First-principles data

Crystal  Space group  Case  Method  Result
Ba1 Mg1 O2  P4/nmm  H incorporated on the O sublattice (6-fold site), 1 in 16  DFT-r2SCAN  lattice parameter along the a axis 3.941 Å; c lattice constant 7.817 Å; mean shortest interatomic distance from the doping site 2.014 Å; relative variation of the volume per atom 0.511 %
cubic inverse perovskite Ca₃SiO  -  -  DFT-r2SCAN  lattice parameter along the a axis 4.707 Å; mass density 2.616 g/cc; average nearest-neighbor distance 2.548 Å; average distance from Si to its 12 nearest neighbors 3.328 Å